Simulation summary

Within r²SCAN+rVV10, RbAl₂AsO₆ in P3̄1m is found to have an energy of formation of -2.50 eV per atom.
Within DFT-r2SCAN, Er₂MgGe₂ in P4/mbm is found to have an energy given off on taking up O2 of 11.04 eV per molecule and a mass that the first step takes up as O2 of 3.2 %.
Within r²SCAN+rVV10, CsPbO(CO3) in Cm is found to have a volume of 17.1 Å³ per atom.
BaGa₂As₂ in R3̄m was studied in DFT-PBE, where its density equals 5.28 g/cm³, its energy above competing phases equals 39 meV/atom, its cohesive energy equals 3.24 eV/atom and its states at Fermi level equals 0.008 per eV per atom. Experiment gives BaGa2As2 (phase not stated) a density of 5.53 g/cm³ (200 K, calculated from X-ray cell).
Within r²SCAN+U+rVV10, MnPt₃O₆ in Cmmm is found to have an energy of formation of -1.02 eV per atom.
Within DFT-r2SCAN, RhPSe in Pmn2₁ is found to have a net moment of 0.00 μB per atom.
Within r²SCAN+rVV10, Tl2PdSe2 in Pbam is found to have an energy of formation of -0.43 eV per atom.
Within DFT-PBE, Fe₂CoRh in P4/mmm is found to have an energy of formation of -0.02 eV per atom.